r2SCAN predicts that Ni_Ag (site 2 of 5) in Ag5CuSn2 intermetallic in Fmm2, #42 (site fraction 1/20) has an average DOS within approximately ±0.4 eV of the Fermi level of 0.298 states/eV per atom.
mBEEF gives V2GaC MAX phase an average DOS within approximately ±0.4 eV of the Fermi level of 0.577 states/eV per atom.
SCAN+rVV10 predicts that In_Fe in D019 Fe3Sn in P63/mmc, #194 (site fraction 1/18) has an average DOS within approximately ±0.4 eV of the Fermi level of 0.553 states/eV per atom, a near-E_F spin polarization of -37.65 %, a net spin magnetisation per cell of 45.7 Bohr magnetons and a highest spin moment of any atom of 2.780 Bohr magnetons.
EAM (force field) gives ordered NiZr0.625Ti0.375 in I4/mmm, #139 a B_0 of 133 GPa.
r2SCAN+SOC gives the (001) surface of SrPt4Ga2 intermetallic in P42/mnm, #136 (6.0 Å thick) an average DOS within approximately ±0.2 eV of the Fermi level of 0.553 states/eV per atom.
r2SCAN+D3(BJ) predicts that a 2D sheet of NbSe2Br2 in C2/m, #12 (1 monolayer) has an E_vac − E_VBM of 5.53 eV.
HSE06 gives a neutral Bi vacancy (6-fold site) in Rh3Bi2S2 in R-3m (28-atom cell, from the pure elements) (remark: doubtful: it includes the strain energy of another functional's geometry) a formation energy of 1.92 eV.
MACE-MPA-0+D3(BJ) (machine-learned potential) predicts that Cs5CuSb2 (cesium copper antimonide) in R-3m, #166 has an average volume per atom of 42.8 Å3/atom.
LDA predicts that a 2D sheet of δ-gallium selenide in P63mc, #186 (1 monolayer) has an E_vac − E_VBM of 5.77 eV. Experimentally, GaSe (phase not stated) has an ionisation energy of 5.4 eV.
LDA gives the (010) surface of Nb3MoRu2 intermetallic in Cmmm, #65 (13.4 Å thick) (remark: doubtful: it includes the strain energy of another functional's geometry) a surface energy γ of 2.65 J m-2.
mBJ predicts that K_i[0] in KH (potassium hydride) in Fm-3m, #225 (supercell of 32 atoms) has a theoretical maximum bandgap in the neighbourhood of the Fermi energy of 5.334 eV and a theoretical HOMO-LUMO gap of 0.000 eV.
TM predicts that V_Mo[0] in MoRh2Al intermetallic in P4/mmm, #123 (supercell of 32 atoms) has an average DOS within approximately ±0.4 eV of the Fermi level of 0.529 states/eV per atom.